{"formula": "the reaction RhF6* → RhF5* + F* on Rh(111) precovered with 23.8 B per nm²", "case": "1.01 nm² cell", "xc": "harmonic transition-state theory on rev-vdW-DF2", "remark": "this method missed its lab check on clean surfaces' barriers; the surface itself rearranges; the layer rearranges into a lower form than its reference; an adsorbed state may be short-lived; the layer has a lower arrangement that the search missed; counts from the reactant's rearranged layer; may be too fast, as any rise to the separated fragments isn't counted", "log10 of the forward rate constant in s⁻¹ at 200 °C": 11.8, "log10 of the forward rate constant in s⁻¹ at 300 °C": 11.9, "log10 of the forward rate constant in s⁻¹ at 400 °C": 12.0}
{"formula": "dissociation step *Ir(CH2CH)(C2H4) → *Ir(CH2CH) + *C2H4 on the (100) facet of Ir", "xc": "r2SCAN+rVV10//rev-vdW-DF2", "remark": "the same calculation in rev-vdW-DF2 missed its lab check; the saddle is mainly another motion than the bond's breaking", "Ea from the adsorbed reactant [eV]": 0.63}
{"formula": "Al3Ta(110) surface reaction TaCl5* → TaCl4* + Cl* (Al-terminated slab, 17.2 at./nm² of preadsorbed Al)", "case": "1.4 nm² cell", "xc": "harmonic transition-state theory on optB88-vdW//rev-vdW-DF2", "remark": "the same calculation in rev-vdW-DF2 missed its lab check on clean surfaces' barriers; no saddle was found on the path; may be too fast, as any rise to the separated fragments isn't counted", "log10 of the fraction of gas-phase collisions with the surface that lead to reaction at 300 °C": 0.0}
{"formula": "pristine (001) facet of monoclinic-phase HfO2", "case": "ordered monolayer of the phosphonic acid C6H6F9O3P (R-PO(OH)2 → RPO3H* + H*, R = 1H,1H,2H,2H-perfluorohexyl, H* on a surface anion), 1.9 molecules per nm², 1 per cell", "xc": "optB88-vdW on rev-vdW-DF2 geometries", "remark": "not checked against measurements; the surface may rebuild to a lower form; protons moved, so the layer isn't quite the equation's product; includes a rearrangement of the surface", "average reaction energy per adsorbate (uncoated surface and gas as reference, negative = favourable) [eV]": -5.08}
{"formula": "gas-phase dissociative ionization e⁻ + MnCp(CO)2(PH3) → Mn(CO)2(PH3)⁺ + Cp + 2 e⁻", "xc": "ωB97M-V//ωB97X-D3(BJ)", "remark": "not checked against measurements; the double hybrid and the other functionals disagree", "thermodynamic threshold (T = 0 K) [eV]": 9.99}
{"formula": "oxidative attack of HO2⁻ on the Si–Si bond of the SiF3–SiH2SiH3 cluster model of Si in water", "case": "3 further explicit waters, etchant at 1 mol/L, multistep oxidation", "xc": "ωB97M-V/SMD//B3LYP-D4", "remark": "this method missed its lab check", "Gibbs energy of the fourth transition state relative to the separated reactants (2 Si-O bonds form, Si-Si breaks, O-O breaks and H transfer, 25 °C) [kJ/mol]": -18.9, "Gibbs energy ΔG of the post-reactive complex relative to the reactants at infinite separation (25 °C) [kJ mol⁻¹]": -599.0}
{"formula": "adsorbate-free monoclinic ZrO2(001)", "case": "etch step *OH + *OH → *O + H2O(g) (H2O forming from OH and a neighbouring OH; once the site has reacted with 2 HCl), 1.07 nm² cell", "xc": "HSE06-D3(BJ)//r2SCAN+rVV10", "remark": "not checked against measurements; the product is barely a minimum; the surface is metastable, as it has a lower form", "energy required to desorb the volatile reaction product [eV]": 0.48}
{"formula": "W substituting for Si near the interface of SiO2 on Si3N4", "case": "1.2 Å into the amorphous SiO2 from interface 2, at a site bonded to 1 N + 3 O", "xc": "DFT-HSE06", "remark": "one site in one model; this method missed its lab check", "U_eff (q = +1) [eV]": 2.13}
{"formula": "amorphous SiO2 bearing 4.1 fluorine atoms per square nanometer", "case": "C atom (bonded to 3 H and C; one of 2 alike) of intact adsorbed Hf(MeCp)2Me(OMe), coverage 0.69 per nm²", "xc": "r2SCAN+rVV10", "remark": "one small patch, and a learned potential made the glass; the surface is metastable, as it has a lower form; partly dissociated, with a bond stretched by over 18%", "internuclear distance of the carbon-hydrogen bond [Å]": 1.09, "d(C–C) [Å]": 1.49, "vertical offset Δz from the highest non-H atom of the pre-adsorption surface [Å]": 2.1}
{"formula": "the reaction HCl* → Cl* + H* on Si-terminated TaSi2(10-12) precovered with 5.9 Si per nm²", "case": "1.53 nm² cell", "xc": "optB88-vdW//rev-vdW-DF2", "remark": "not checked against measurements; the search may have missed a lower arrangement of the layer", "energy change of the surface reaction, each species adsorbed on its own [eV]": -1.19}
{"formula": "GaInZnO4", "sg": "R3m", "case": "magnesium on the gallium site (Mg(Ga)), ordered model, charge -1, no free-carrier scattering, 1e20 defects/cm³", "xc": "HSE06 (partly with r2SCAN force constants) + T-matrix and Boltzmann transport", "remark": "the same calculation in r2SCAN missed its lab check on dopants that give free carriers; the real, disordered material conducts heat much less well", "mean phonon-defect scattering rate τ⁻¹ at 1.5 THz from the mass perturbation VM alone [ns⁻¹]": 0.20, "mean phonon-defect scattering rate τ⁻¹ at 4 THz from the mass perturbation VM alone [ns⁻¹]": 2.7}
{"formula": "YAG (Al5Y3O12)", "sg": "Ia-3d", "case": "scandium on the yttrium site (Sc(Y))", "xc": "DD-RSH-CAM", "remark": "less sure for a partly filled d or f shell; the carriers may be the host's own; a charge may not be stable; the host's gap may be too wide", "ε(+2/0) − Ev [eV]": 1.74, "Ec − ε(+2/0) [eV]": 6.34, "acceptor ionization energy (0/-1) [eV]": 7.28, "Ec − ε(0/-1) [eV]": 0.80}